Calculated properties

Co2Al5 in No. 194, neutral aluminum-on-cobalt antisite (6-fold site), 28-atom cell by r2SCAN -> average outward relaxation of the first-neighbor shell around the defect 0.111 Å, largest displacement of a host atom 0.116 Å
Ca3ZnAl3Ge2 in P-62m, neutral Al-on-Ge antisite, 27-atom cell by r2SCAN -> average outward relaxation of the first-neighbor shell around the defect 0.016 Å, largest displacement of a host atom 0.047 Å
InAl3N4 in P21, neutral In-on-Al antisite (site 1 of 3), 32-atom cell by HSE06 -> average outward relaxation of the first-neighbor shell around the defect 0.196 Å, largest displacement of a host atom 0.217 Å
TiNbMo6 in No. 38, neutral titanium-on-molybdenum antisite (site 4 of 4), 32-atom cell by r2SCAN -> average outward relaxation of the first-neighbor shell around the defect 0.026 Å, largest displacement of a host atom 0.033 Å
Sc2Ni5Cu5 in No. 47, neutral nickel monovacancy (next to 5 Cu and 3 Ni), 24-atom cell by r2SCAN -> average outward relaxation of the first-neighbor shell around the defect -0.035 Å, largest displacement of a host atom 0.203 Å
BaCa2LaNi in No. 123, neutral calcium-on-lanthanum antisite, 30-atom cell by r2SCAN -> average outward relaxation of the first-neighbor shell around the defect 0.189 Å, largest displacement of a host atom 0.189 Å
CuSnBi in No. 216, neutral bismuth-on-tin antisite, 24-atom cell by r2SCAN -> average outward relaxation of the first-neighbor shell around the defect 0.052 Å, largest displacement of a host atom 0.052 Å
MgCd5S2Te4 in Cm, neutral S vacancy (next to 2 Cd and 2 Mg), 24-atom cell by HSE06 -> average outward relaxation of the first-neighbor shell around the defect -0.009 Å, largest displacement of a host atom 0.794 Å